Computed values

1. H-phase Ti2AlC: HSE06 (remark: not checked against measurements) combined area of the spin-up and spin-down Fermi surfaces 18.2 Å⁻², average Fermi velocity 6.55 ×10⁵ m/s, N(EF) 0.242 states/(eV atom)
2. Al2CuMg in Cmcm, orthorhombic: LAK (remark: not checked against measurements) combined area of the spin-up and spin-down Fermi surfaces 25.1 Å⁻², average Fermi velocity 10.7 ×10⁵ m/s, N(EF) 0.262 states/(eV atom)